DFT-PBEsol run on CuFeTi3 (Fmmm) finished: DOS near E_F (about ±0.2 eV) = 1.094 states/eV per atom
MACE-MPA-0 (machine-learned potential) run on CdPb3S4 (Imma) finished: ω_max(Γ) of the simulation cell = 254.3 cm⁻¹, total energy with respect to the P4/mmm-ordered phase = -10.06 meV atom⁻¹
DFT-PBEsol run on MgSiO3 ilmenite, under uniaxial strain of -3% in the [1-100] direction (remark: doubtful) finished: reciprocal of the direction-averaged inverse hole effective mass = 1.598 m_e
PET-OMat-S (machine-learned potential) run on Al2Ga3P4Sb (Cm) finished: lowest ω_opt(Γ) (< 0 if imaginary) = 58.79 cm⁻¹
PBEsol+D3(BJ) run on CaAuAs (P-62m) (remark: doubtful) finished: DOS near E_F (about ±0.2 eV) = 0.075 states/eV per atom
DFT-PBEsol run on MoTi2Ge6 (C222) finished: elastic Debye temperature θ_D = 507.9 K
DFT-r2SCAN run on NiMg2SrF8 (P2/m) (remark: doubtful: it includes the strain energy of another functional's geometry) finished: heat of formation = -3.47 eV/atom
DFT-r2SCAN run on InLaCa2S4 (P2/m), +1.2% (001) biaxial strain finished: volume per atom = 25.9 Å³ per atom